First-principles data

NiAuSn8 (space group #21); SevenNet-0 (machine-learned potential); bulk modulus B: 52 GPa
ZrMoN2(11-20) surface (space group #187), 8.8 Å film; GGA-PBEsol; avg. NN distance rNN: 2.107 angstrom; distance between the top and bottom atomic planes of the slab: 7.578 angstrom; shortest interatomic distance d_min: 1.988 angstrom
ScGaN2 (space group P3m1), (11-20) surface, 6.8 Å film; vdW-DF-C09 (remark: doubtful: it includes the strain energy of another functional's geometry); γ_surf: 1.7 J m-2
hcp Zr; GGA-PBEsol; D(E) averaged from about 0.4 eV below to about 0.4 eV above EF: 1.092 states/eV per atom
AlVO4 (space group #119); GGA-PBE; lattice parameter a: 3.698 angstrom; unit-cell edge length c: 9.152 angstrom
orthorhombic PtSi(100) surface (space group #62), 8.5 Å film; RPBE (remark: doubtful: it includes the strain energy of another functional's geometry); γ_surf: 1.4 J m-2
InB2N3, two-dimensional (2D) nanosheet; HSE06@PBE; theoretical maximum gap around the Fermi energy: 4.454 eV; theoretical electronic gap between occupied and empty levels: 4.454 eV
TiIrO4, (100) slab, about 10 Å thick ({110} on the underlying tetragonal axes); vdW-DF-C09; D(E) averaged from about 0.2 eV below to about 0.2 eV above EF: 0.603 states/eV per atom
SrPbTe2(11-20) surface (space group #166), 9.4 Å film; GGA-PBEsol; E_vac − E_VBM: 4.7 eV
TaNbW2Se8 (space group #25), As_{Se} defect (site 3 of 4), 1 in 16; GGA-PBE; D(E) averaged from about 0.4 eV below to about 0.4 eV above EF: 0.376 states/eV per atom
Sn2GeSiO8 (space group #44), Sb_{Sn} defect (site 1 of 2), 1 in 8; PBE+D3; theoretical maximum gap around the Fermi energy: 1.439 eV; theoretical electronic gap between occupied and empty levels: 0.000 eV
IrPd2NiGe2 (space group P21/m); GGA-PBE; lattice parameter a: 6.402 angstrom; b-axis length: 3.766 angstrom; unit-cell edge length c: 7.436 angstrom
hexagonal ZnS, neutral O_{i} defect, 36-atom cell, Zn-rich; PBE+D4 (remark: doubtful: it includes the strain energy of another functional's geometry); E_f: 0.5 eV
Ba2ZrS4 (space group #139); HSE06@PBE; theoretical band gap Eg: 1.6 eV
2H-SnS2 (space group P-3m1), sheet, 2 layers; optB88-vdW; theoretical lowest direct band-gap energy E_dir: 1.645 eV [experiment: bulk SnS2 (CdI2 type (C6), P-3m1): smallest direct gap 2.88 eV (direct transition, optical absorption)]
HgZn3Te4 (space group Amm2), Sb substituting for Te (next to 2 Hg and 2 Zn), 6.25% Sb; GGA-PBEsol; lattice parameter a: 4.336 angstrom; b-axis length: 8.743 angstrom; unit-cell edge length c: 12.43 angstrom; average bond length at the dopant site (4 nearest neighbors): 2.630 angstrom; ΔV/V (per-atom volumes): -0.283 %